[HSE06] tetragonal PbO [I4/m], Li at the Pb position, 1 in 12: calculated widest gap near the Fermi level = 1.837 eV, calculated gap between filled and empty levels = 0.000 eV; vs lab value: undoped PbO (litharge (α, tetragonal), P4/nmm): band gap = 1.9 eV
[PBEsol] orthorhombic Au₅Ag [Cmmm]: density of states within about 0.2 eV of the Fermi level = 0.298 states/eV per atom
[r2SCAN+rVV10] monoclinic Ge₂SnF₈ [C2/m], two-dimensional (2D) nanosheet, 3 layers: calculated smallest direct gap = 3.944 eV
[HSE06] monoclinic BaIrO₃ [C2/m], Pb at the Ir position (site 4 of 4), 1 in 6: net spin moment of the cell = 3 μB, largest spin moment on one atom = 0.769 μB
[rVV10] monoclinic MoVSe₂Te₂ [Pm], two-dimensional (2D) nanosheet, 2 layers (remark: doubtful): work function = 5.25 eV
[HSE03] trigonal Sc₁₀As₃Se₃ [P31m], neutral vacancy on the Sc sublattice (5-fold site), 48-atom cell: density of states within about 0.4 eV of the Fermi level = 0.595 states/eV per atom
[AM05] L12 Ni₃Fe [Pm3̄m], In at the Ni position, 16.7% In: density of states within about 0.4 eV of the Fermi level = 1.111 states/eV per atom, spin polarisation near the Fermi level = -66.53 %, net spin moment of the cell = 8.272 μB, largest spin moment on one atom = 2.745 μB
[PBEsol] monoclinic Cd₅Se₂Te₃ [Cm], I at the Se position, 1 in 6: substitution energy = 0.80 eV
[PBEsol+DMFT] Ba3TaNbTiO9 [P3m1]: largest lasting moment of a d shell in the paramagnet = 0.324 μB, largest instantaneous moment of a d shell = 1.500 μB, mass enhancement of the quasiparticles = 1.325
[PBEsol] tetragonal CoPtNi₃(110) surface [I4mm], 5.5 Å film: mean distance to the nearest neighbour = 2.408 Å, distance between the film's outermost nuclei = 3.821 Å, shortest distance between two atoms = 2.348 Å
[HSE06] α-P₃N₅ [C2/c], O at the N position (site 2 of 3), 1 in 20: calculated widest gap near the Fermi level = 2.380 eV, calculated gap between filled and empty levels = 2.380 eV, net spin moment of the cell = 1 μB, largest spin moment on one atom = 0.167 μB; vs lab value: P3N5 (amorphous): optical gap = 5.1 eV (film, approximate value)
[PBEsol] beta-Zn₂V₂O₇ [C2/m]: median energy of the optical transitions = 5.121 eV
[HSEsol] Hf2Ti3CN4 [I4mm], (110) surface, 8.7 Å film (remark: doubtful: it includes the strain energy of another functional's geometry): surface energy = 1.58 J/m2
[PBEsol] Co3Pt4Ni2 [C2/m]: longitudinal speed of sound in a polycrystal = 5.067 km/s, transverse speed of sound in a polycrystal = 2.677 km/s, elastic Debye temperature = 382.3 K
[r2SCAN+D3(BJ)-ATM] cubic Rh₂ZnGe(110) surface [Fm3̄m], 6.3 Å film: work function = 4.77 eV
[r²SCAN] tetragonal Ni₈P [I4/mmm] (remark: doubtful): elastic constant C44 = 120.0 GPa, Poisson's ratio (Hill average) = 0.328, longitudinal speed of sound in a polycrystal = 6.120 km/s, transverse speed of sound in a polycrystal = 3.096 km/s, elastic Debye temperature = 473.2 K
[HSE06] CuBiO3 [P21/c], (001) surface, 16.7 Å film: mean distance to the nearest neighbour = 1.879 Å, distance between the film's outermost nuclei = 15.60 Å, shortest distance between two atoms = 1.781 Å
[HSE06] trigonal SnGeSiO₆(112̄0) surface [P312], 4.8 Å film: ionization energy = 8.89 eV
[r²SCAN] tetragonal SrRuSn₃(100) surface [I4mm], 9.6 Å film: surface energy = 0.77 J/m2
[LDA+U] orthorhombic HfZr₂TiO₈(010) surface [Imm2], 10.1 Å film (remark: doubtful: it includes the strain energy of another functional's geometry): surface energy = 1.35 J/m2
[r²SCAN] SrAuBi [F-43m]: calculated band gap = 0.00 eV
[PBEsol] Ba2IrPtGe [P4/nmm]: energy of formation = -0.61 eV/atom
[PBEsol+D3(BJ)] monoclinic Ga₆Te₂Se₃S [Cm], two-dimensional (2D) nanosheet, 1 layer (remark: doubtful): electron affinity = 3.60 eV
[r²SCAN] stannite Cu₂CdGeSe₄, As at the Ge position, 1 in 5: net spin moment of the cell = 0.926 μB, largest spin moment on one atom = 0.097 μB
[LDA] cubic VMnRuCo(110) surface [F4̄3m], 8.2 Å film (remark: doubtful: it includes the strain energy of another functional's geometry): surface energy = 3.00 J/m2
[HSE06] tetragonal MgPt₂Ni(100) surface [I4/mmm], 7.8 Å film: density of states within about 0.2 eV of the Fermi level = 0.256 states/eV per atom, largest spin moment on one atom = 1.413 μB
[r²SCAN] GdCuOSe [P4/nmm], As substituting for Se, 1 in 8: calculated widest gap near the Fermi level = 1.538 eV, calculated gap between filled and empty levels = 0.000 eV
[PBEsol] PtPd3Sb [C2/m], In substituting for Pd (next to 6 Pd, 1 Pt and 5 Sb), 1 in 18: density of states within about 0.4 eV of the Fermi level = 0.648 states/eV per atom
[BLYP] Pd6CuBi [P4/mmm], Pb substituting for Bi, 1 in 4 (remark: doubtful: it includes the strain energy of another functional's geometry): substitution energy = -0.02 eV
[r²SCAN] tetragonal In₂GaAsSb₂ [P4̄m2], neutral In-on-Ga antisite, 24-atom cell: calculated gap between filled and empty levels = 0.000 eV
[PET-MAD-S 1.6 (machine-learned potential)] Ge5SnSiC [Cm]: volume = 20.5 Å³/atom
[LDA] trigonal Mn₉SiGe₂ [P3̄m1]: density of states within about 0.4 eV of the Fermi level = 1.571 states/eV per atom, spin polarisation near the Fermi level = 24.03 %, largest spin moment on one atom = 1.828 μB